DFT results

| Compound | Symmetry | Theory | Remark | Result |
|---|---|---|---|---|
| Nb | Im-3m | PBEsol + non-self-consistent spin-orbit coupling on rescaled r2SCAN geometries | not checked against measurements | bulk Sharvin conductance per unit area in the [011] direction at 300 K 1.91 ×10¹⁵ S/m² |
| NiAl (nickel monoaluminide) | Pm-3m, no. 221 | RPBE on rescaled r2SCAN geometries | not checked against measurements | bulk Sharvin conductance per unit area in the [111] direction at 300 K 1.05 ×10¹⁵ S/m² |